Calculated properties

## a-Si3N4 with an areal density of 4.3 per nm² for NH2 and 4.3 per nm² for NH, MoCl5 adsorbed on a full inhibitor layer of HCOOH (bound by HCOOH + NH2* → CHO2* + NH3; 4.3 per nm²), less one molecule per cell,, A = 1.16 nm² per cell
transition-state theory on rev-vdW-DF2//r²SCAN+rVV10 results
remark: not checked against measurements; one patch of a glass that a learned potential made; the slab has a lower form; with estimated vibrations
Arrhenius E_a for molecular desorption at 400 °C: 1.12 eV
log10 of the rate coefficient for molecular desorption in s⁻¹ at 250 °C: 6.8
log10 of the rate coefficient for molecular desorption in s⁻¹ at 400 °C: 9.2
log10 of the rate coefficient for molecular desorption in s⁻¹ at 550 °C: 10.7

## uncovered Cu(111) substrate, one impact of a neutral 25 eV O atom, at normal incidence, aiming point 0.1 Å from the highest Cu atom, line of incidence 0.10 Å from surface Cu and 1.36 Å from Cu at a depth of 2.1 Å, substrate at 0 K, depths relative to the highest substrate atom, positive into the substrate
r²SCAN molecular dynamics results
remark: one trajectory, not a mean
kinetic energy of the projectile at t = 24.8 fs: 9.46 eV

## heavily doped GaAs (F-43m) with 1.56% substitution of Ga by Cd ([Cd] = 3.4×10²⁰ cm⁻³), periodically doped with neutral impurities, r2SCAN cell parameters from before doping, excluding SOC
r²SCAN results
remark: not checked against measurements
VBM shift upon doping, with host-core alignment: 0.073 eV
unfolded spectral weight of the valence band maximum: 92 %
Cd character at the top of the valence band: 2.4 %
energy shift of the bottom of the conduction band on doping, with the cores of the host atoms lined up: 0.030 eV
remaining spectral weight at the bottom of the conduction band: 98 %
CBM weight on Cd: 0.2 %

## reaction Ru(CH2CHCHCH2)(PhEt)* → Ru(PhEt)* + CH2CHCHCH2* on Ru(0001) precovered with 7.5 NH per nm², 1.59 nm² cell, PhEt: ethylbenzene
r²SCAN+rVV10//rev-vdW-DF2 results
remark: the same calculation in rev-vdW-DF2 missed its lab check on clean surfaces' barriers; a lower path may have been missed; only an estimate, as no saddle converged
energy barrier for the surface reaction from the adsorbed initial state: 1.72 eV
transition-state energy relative to the gas-phase reactant: 0.14 eV

## the aqueous cleavage of the Si-O bond of Si(OH)3-OSiH3 (a cluster model of SiO2) by H2F3⁻, 3 further explicit waters, etchant at 1 mol/L, associative path
LC-ωPBE-D3(BJ)/SMD//B3LYP-D4 results
remark: this method missed its lab check
G_rel of the reactant complex (RC) at 25 °C, with the infinitely separated reactants set to zero: 15.7 kJ/mol
ΔG_TS1 referenced to the separate reactants (Si–F bond making and H transfer, T = 25 °C): 55.8 kJ/mol
free-energy difference at 25 °C (first intermediate, an adduct, minus separated reactants): 29.5 kJ/mol
G_rel of the 2nd TS (H transfer, 25 °C, reference: reactants at infinite separation): 37.7 kJ/mol
second-intermediate free energy referenced to the free reactants (adduct, 25 °C): 35.3 kJ/mol
ΔG(separated reactants → H-transfer TS3) at 25 °C: 44.3 kJ/mol

## W(110) (clean surface), ordered monolayer of the phosphonic acid C4H11O3P (R-PO(OH)2 → RPO3* + H2, R = butyl), 4.72 molecules/nm², 1 per cell
rev-vdW-DF2 results
remark: this kind of calculation missed its lab check; such tilts were far too large
θ_tilt of the chains (vs surface normal): 40 °

## reaction in which H2O2 oxidizes the Si-Si bond of the silicon model cluster Si(SiH3)2(OH)-SiH3 in water, stepwise oxidation mechanism, 2 additional explicit waters, etchant concentration 1 mol/L
DLPNO-CCSD(T)/CBS//B3LYP-D4 plus ωB97M-V/SMD solvation results
remark: this method missed its lab check
G_rel of the reactant complex (RC) at 25 °C, with the infinitely separated reactants set to zero: 17.7 kJ/mol
free energy of the adduct intermediate relative to the isolated reactants at 25 °C: 103.1 kJ/mol
ΔG‡ of TS2 for Si–O formation with Si–Si cleavage, O–O cleavage and H transfer at 25 °C, measured from the separated reactants: 113.0 kJ/mol
product-complex free energy at 25 °C, referenced to the free reactants: -511.3 kJ/mol

## N-covered Ni(100) at a coverage of 16.7 N atoms/nm², starting from the clean surface, removal of one surface atom as Ni(g), surface area of 0.96 nm² per cell
r²SCAN+rVV10 results
remark: not checked against measurements; a rebuilt layer, which a real surface needn't reach; an upper bound; its electronic state is in doubt
ΔE_removal at the most favorable site found, with any ligands drawn from the surface: 6.24 eV

## ZnGaInO4 (space group P2/m, monoclinic), V(Zn)-Sn(Ga), Ga and Zn ordered in rows, charge 0, spin 1/2, about C1 symmetry, nucleus: In with 6 O at 2.13 to 2.21 Å, 2.2 Å from the atom with the most spin
r²SCAN on HSE06 geometries results
remark: this charge is never the stable one; the isotropic part lacks core polarization
Fermi contact hyperfine parameter a of ¹¹⁵In: -131 MHz
anisotropic ¹¹⁵In hyperfine interaction constant b (A∥ = a + 2b): -1.23 MHz

## C2H5 surface species on a NbSi2(10-12) slab with silicon termination
RPBE//rev-vdW-DF2 results
remark: the same calculation in rev-vdW-DF2 missed its lab check
reaction energy of formation from gaseous CH4 and gaseous H2: 1.24 eV

## gas-phase reaction Sn(iPr)4 → SnH(iPr)3 + propene
transition-state theory on ωB97M-V//PBE0-D3(BJ) results
remark: not checked against measurements
log10[k∞(200 °C)/s⁻¹]: -21.6
log10[k∞(300 °C)/s⁻¹]: -15.5
log10[k∞(400 °C)/s⁻¹]: -11.1

## an isolated pair of neutral Lu and Os atoms, lowest electronic state found, the interaction energy over the bare nuclei's repulsion
scalar-relativistic r²SCAN results
remark: not checked against measurements; lacks spin-orbit coupling, which matters here
screening function at an interatomic distance of 1.1 Å: 0.00217
screening function at an interatomic distance of 1.2 Å: 0.00141
screening function at an interatomic distance of 1.3 Å: 0.000894
screening function at an interatomic distance of 1.4 Å: 0.000545
screening function at an interatomic distance of 1.5 Å: 0.000311
screening function at an interatomic distance of 1.6 Å: 0.000157

## bare TiN(100), Si atom (bonded to 3 Cl, and to Ti of the surface) of intact adsorbed Si2Cl6, coverage 0.86 per nm²
RPBE ΔSCF on r²SCAN+rVV10 geometries results
remark: not checked against measurements; partly dissociated, with a bond stretched by over 18%
Si 2p3/2 XPS chemical shift vs. Si bonded to 3 Cl and Si in Si2Cl6 vapor with the adsorbate-free substrate's work function added: -4.72 eV

## CH3C(N)NCH(CH)CH2* on Al/Co-terminated CoAl(110)
rev-vdW-DF2 results
adsorbate net charge from Bader charge analysis: -2.62 e
ΔΦ (after minus before adsorption) at one adsorbate per 0.91 nm²: -1.09 eV
highest unscaled harmonic adsorbate frequency ω_max: 3058 cm^-1

## bare TiC(100) surface, reaction H2 → H* + H*, at a gas pressure of 10 Pa, in a 1.21 nm² simulation cell
transition-state theory on optB88-vdW//r²SCAN+rVV10 results
remark: r2SCAN+rVV10 missed its lab check on barriers
Arrhenius parameter E_a for the rate constant from the adsorbed state at 250 °C: 0.76 eV
decadic logarithm of the rate coefficient in s⁻¹ for reaction out of the adsorbed state at 250 °C: 4.4
common logarithm of the rate coefficient for the reverse process (per second) at 250 °C: -1.6
log10(forward TOF / s⁻¹) at 250 °C, without the back reaction: -4.3

## 3C-SiC (space group F-43m), vanadium (V, which isn't a vacancy) on C's site
r²SCAN results
nearest-neighbour V–C distance, charge state 0: 2.17 Å
displacement of V from the lattice site in charge state 0: 1.31 Å

## reaction SiCH3* → CH3* + Si* on Si-terminated TiSi(210) (axes b < c < a)
rev-vdW-DF2 results
remark: this method missed its lab check
energy barrier for the surface reaction from the adsorbed initial state: 0.96 eV

## the Al vacancy on Al-terminated P6/mmm Zr4Al3(0001), ideal cut, lowest-energy termination
RPBE results
remark: not checked against measurements
effective formation energy E_f,eff at T = 300 °C, referenced to the stoichiometric bulk: 1.12 eV

## amorphous Ga2O3, H atom (neighbours Ga at 1.77 Å (which has 4 O), Ga at 1.94 Å (4 O); nearest O at 1.54 and 2.28 Å) at interstitial H (charge 0; as H on metal; nearest metals Ga at 1.8 Å, Ga at 1.9 Å, Ga at 2.4 Å, Ga at 2.9 Å and Ga at 3.0 Å)
r²SCAN results
remark: a learned potential made the glass; the structure isn't a minimum in HSE06; this form is never the stable one in HSE06
s-orbital spin population in the atom's PAW sphere: 0.211 electrons

## 4-layer WS2 with AbA CaC AcA CaC stacking, stacking listed bottom to top, anions in uppercase
HSE06 on r²SCAN+rVV10 geometries results
remark: not checked against measurements
layer 1 character of the conduction-band minimum (bottom layer = 1): 8 %
layer 2 character of the conduction-band minimum (bottom layer = 1): 33 %
layer 3 character of the conduction-band minimum (bottom layer = 1): 41 %
layer 4 character of the conduction-band minimum (bottom layer = 1): 18 %

## gas-phase ligand exchange Rh(C2H4)2Cp + AlCl3 → Rh(C2H4)2Cl + AlCpCl2
transition-state theory with Eckart tunneling on PBE0-D3(BJ)//ωB97X-D3(BJ) results
remark: not checked against measurements; in ωB97M-V at 300 °C it's limited by the products' separation, so only an upper bound; a lower saddle may exist
log10 of the bimolecular rate constant in cm³/(molecule·s) at 100 °C (high-pressure limit): -26.9
log10 of the bimolecular rate constant in cm³/(molecule·s) at 200 °C (high-pressure limit): -22.9
log10 of the bimolecular rate constant in cm³/(molecule·s) at 300 °C (high-pressure limit): -20.3
log10 of the bimolecular rate constant in cm³/(molecule·s) at 400 °C (high-pressure limit): -18.5

## gaseous MoCp2Cl, name: chlorobis(cyclopentadienyl)molybdenum
ωB97M-V//ωB97X-D3(BJ) results
Mo 4d character of the added electron's orbital in the geometry-optimised anion: 79 %
C 2p character of the added electron's orbital in the geometry-optimised anion: 14 %
r.m.s. radius of the attached electron's orbital in the geometry-optimised anion: 1.6 Å

## amorphous In-Ga-Zn oxide (In:Ga:Zn = 4:2:3), O atom (neighbours Ga at 1.82 Å (which has 3 O), Zn at 1.98 Å (4 O), In at 2.11 Å (5 O); 3.37 Å from the defect) at an O vacancy (charge +1; the missing O was bonded to 1 In, 1 Ga and 1 Zn; nearest metals Ga at 1.9 Å, Zn at 2.3 Å, In at 2.6 Å, Zn at 3.0 Å and In at 3.5 Å)
LAK on r²SCAN geometries results
remark: a learned potential made the glass; it may ionize in a larger cell; this form is never the stable one in HSE06
s-orbital spin population in the atom's PAW sphere: 0.005 electrons
p-orbital spin population in the atom's PAW sphere: 0.061 electrons

## Pt3Y5 (space group P6_3/mcm, hexagonal), cell and coordinates from the r²SCAN meta-GGA
r²SCAN + Boltzmann transport with a constant mean free path results
remark: this method missed its lab check; the mean Hall coefficient's sign depends on the scattering that is assumed; the bands' parts of the mean Hall coefficient nearly cancel, so unequal scattering could change even its sign; so anisotropic that a polycrystal's value can lie far from the mean
ordinary low-field Hall coefficient R_H for B ∥ a at 295 K (negative for electrons): -0.162 ×10⁻¹⁰ m³/C
initial slope dρ_H/dB of the ordinary Hall resistivity at 295 K for B ∥ c (negative if electron-like): 0.948 ×10⁻¹⁰ m³/C
low-field ordinary Hall constant at 295 K, averaged over field directions (positive if hole-like): 0.208 ×10⁻¹⁰ m³/C

## gas-phase reaction RhCl(PF3)2 → Rh(PF3)2 + Cl
r²SCAN-D4//PBE0-D3(BJ) results
remark: not checked against measurements
ΔH_r(T = 298 K): 374.8 kJ/mol

## yttrium- and cerium-doped Pca2_1 ZrO2 with the two dopants on 12.5% and 6.25% of the cation sites respectively and 3.12% of the O sites vacant for charge compensation, zero stress, one Zr26Y4Ce2O62 SQS supercell, coherent switching path through the t-phase
r²SCAN results
remark: the same calculation in r2SCAN+rVV10 missed its lab check; the polar phase is strongly distorted; includes an atom's hop to another site; real films switch at far lower fields
intrinsic coercive field from the maximum slope of the switching path, forward: 6.6 MV/cm
intrinsic coercive field from max. dE/dP along the path, backward switching: 7.5 MV/cm

## gas-phase dissociative electron attachment e⁻ + SiBr(NMe2) → SiBr⁻ + NMe2
PBE0-D3(BJ)//ωB97X-D3(BJ) results
remark: not checked against measurements
thermochemical onset at 0 K: 2.43 eV

## (101) surface of α-cristobalite SiO2 bearing 2.4 trimethylsiloxy and 2.4 OH groups per square nanometer, N atom (in N2O; bonded to N, and to C of the surface; accepting an H bond from O) of reacted N2O (turned into CH3N2O (with CH3 from the slab, on Si)), at a coverage of 0.61/nm²
r²SCAN on r²SCAN+rVV10 geometries results
remark: one of several forms of this termination; other products may be lower; less sure, as electrons probably drifted into a level that the hole pulls down
final-state Bader charge of N, including the core-hole charge: -0.69 e
increase in the adsorbate's Bader electron population with the core hole (an overestimate of the charge transfer): 0.45

## CH3CH(CH3)OH adsorbed on Al-terminated Al3Ti(110)
rev-vdW-DF2 results
remark: this method missed its lab check
E_ads (negative if bound): -0.83 eV
formation energy referenced to gas-phase CH4, H2O and H2: 1.30 eV

## the aqueous cleavage of the Ti-N bond of Ti(OH)3-NHTi(OH)3 (a cluster model of the oxidised surface of a nitride of Ti) by HF2⁻, 3 further explicit waters, etchant at 1 mol/L, a path on which the metal first binds the new group
PBE0-D3(BJ)/SMD//B3LYP-D4 results
remark: this method missed its lab check; includes the metal's uptake of water; the metal may hold too few waters; forms with a further bridge, which can be much lower, were left out
G_rel of the reactant complex (RC) at 25 °C, with the infinitely separated reactants set to zero: -14.5 kJ/mol
free energy of the Ti–F bond-forming transition state TS1 relative to the isolated reactants at 25 °C: 5.6 kJ/mol
free energy of intermediate 1 (bond not yet cleaved, new ligand other than water bound to the metal) at 25 °C with respect to the separated reactants: -41.9 kJ/mol
Gibbs free energy of TS2 (Ti–F bond formation) relative to the separated reactants at 25 °C: -27.6 kJ/mol
G_rel of intermediate 2 after coordination of a new non-water ligand to the metal and before bond cleavage (25 °C, reference: separated reactants): -77.9 kJ/mol
free energy of the third transition state (Ti-N bond breaking) with respect to the isolated reactants at 25 °C: -46.0 kJ/mol

## Cl-covered Mo(110) at a coverage of 4.8 Cl atoms/nm², starting from the clean surface, reaction HCl(g) → Cl(surface) + 1/2 H2(g), surface area of 0.84 nm² per cell
rev-vdW-DF2//r²SCAN+rVV10 results
remark: r2SCAN+rVV10 missed its lab check
ΔE_r averaged over coverage from 0 to this value: -2.15 eV

## gas-phase reaction WF6(PMe3) → WF6 + PMe3
a collision-limit estimate on r²SCAN-D4//PBE0-D3(BJ) results
remark: not checked against measurements
log₁₀ of the upper-bound high-pressure-limit rate coefficient in s⁻¹ at 200 °C: 10.5
log₁₀ of the upper-bound high-pressure-limit rate coefficient in s⁻¹ at 300 °C: 11.8
log₁₀ of the upper-bound high-pressure-limit rate coefficient in s⁻¹ at 400 °C: 12.6